DFT results

## Pd₇Pt₆Cu₁₉ (space group Fm-3m, no. 225)
r²SCAN results
shear modulus: 49 GPa

## CoIn₂AlO₆ (space group Amm2, no. 38)
r²SCAN results
shear modulus: 83 GPa
Young's modulus of elasticity: 218 GPa

## α-vanadium pentoxide (space group Pmmn, no. 59)
r2SCAN+rVV10 results
shear modulus: 40 GPa
Young's modulus of elasticity: 102 GPa

## Na₄CdO₃ (space group Imm2, no. 44)
r2SCAN+rVV10 results
shear modulus: 27 GPa
Young's modulus of elasticity: 69 GPa

## CuPt-ordered In2SbAs (space group R3m)
r2SCAN+rVV10 results
shear modulus: 24 GPa
Young's modulus of elasticity: 63 GPa

## SrHoCuFeO₅ (space group P4mm, no. 99)
r2SCAN+U results
shear modulus: 67 GPa
Young's modulus of elasticity: 172 GPa

## MnFe₃ (space group Fm-3m, no. 225)
r²SCAN results
shear modulus: 36 GPa
Young's modulus of elasticity: 101 GPa

## FeGa4Al (space group I4/mcm)
r²SCAN results
shear modulus: 51 GPa
Young's modulus of elasticity: 129 GPa

## Ti6Cr6Ge5Sb (space group P-62m)
r²SCAN results
shear modulus: 79 GPa
Young's modulus of elasticity: 193 GPa

## NiPd₆In (space group Fm-3m, no. 225)
r²SCAN results
shear modulus: 46 GPa
Young's modulus of elasticity: 126 GPa

## NaFeCr4S8 (space group F-43m)
r²SCAN results
shear modulus: 26 GPa
Young's modulus of elasticity: 70 GPa

## CaTcSiO5 (space group C2/c)
r²SCAN results
shear modulus: 59 GPa
Young's modulus of elasticity: 153 GPa